DFT results

We ran rev-vdW-DF2 on an ordered monolayer of the phosphonic acid C4H11O3P (R-PO(OH)2 → RPO3H* + ½ H2, R = butyl) on pristine (100) facet of Cu (5.26 × 10¹⁴ molecules/cm², 2 per cell) (remark: this kind of calculation missed its lab check; such changes were mostly too negative; a proton has passed between the heads, so the equation gives their average form) and found that its Φ_coated − Φ_uncoated is -0.88 eV.